Crystal & Space group & System & Method & Result \\
\hline
Cu3Ni & P4/mmm, no. 123 & - & DFT (PBE) & density of states N(E) averaged over approximately EF ± 0.2 eV 0.557 states/eV per atom; mean magnitude of the group velocity on the Fermi surface 5.027 10⁵ m/s \\
Sn3NiTe4 & R3m & on the lattice of Pt3NiTe4 & rev-vdW-DF2 & density of states N(E) averaged over approximately EF ± 0.2 eV 0.443 states/eV per atom \\
RuRe & R-3m, no. 166 & - & RPBE & density of states N(E) averaged over approximately EF ± 0.2 eV 0.982 states/eV per atom; mean magnitude of the group velocity on the Fermi surface 5.681 10⁵ m/s \\
Ni2Pd3VSiGe2 & Pm, no. 6 & (001) plane strained biaxially by -1.2% & DFT (PBEsol) & density of states N(E) averaged over approximately EF ± 0.2 eV 0.656 states/eV per atom; electron spin polarization in an energy window around EF -16.04 %; largest single-site spin moment (m_max) 0.986 Bohr magnetons; energy difference ΔE with respect to the unstrained lattice 1.996 meV atom⁻¹; average in-plane stress (tensile positive) -2.067 GPa \\
Hg2LaMg & Fm-3m, no. 225 & uniaxial strain ε = +1% along [110] & DFT (PBEsol) & density of states N(E) averaged over approximately EF ± 0.2 eV 0.500 states/eV per atom; mean magnitude of the group velocity on the Fermi surface 7.112 10⁵ m/s \\
MoCrN2 & R-3m, no. 166 & in the CrNbN2 lattice & DFT (PBEsol) & density of states N(E) averaged over approximately EF ± 0.2 eV 0.704 states/eV per atom; mean magnitude of the group velocity on the Fermi surface 3.743 10⁵ m/s; electron spin polarization in an energy window around EF 23.84 %; largest single-site spin moment (m_max) 2.331 Bohr magnetons \\
Ge2SiC & Pmm2, no. 25 & uniaxial strain ε = -1% along [010] & DFT (PBE) & density of states N(E) averaged over approximately EF ± 0.2 eV 0.234 states/eV per atom; mean magnitude of the group velocity on the Fermi surface 9.145 10⁵ m/s; energy difference ΔE with respect to the unstrained lattice 0.862 meV atom⁻¹; uniaxial stress (+ tensile, − compressive) -1.536 GPa \\
VCrH & Cm & +4.5% biaxial strain in the (001) plane & WC & density of states N(E) averaged over approximately EF ± 0.2 eV 0.639 states/eV per atom; mean magnitude of the group velocity on the Fermi surface 2.928 10⁵ m/s \\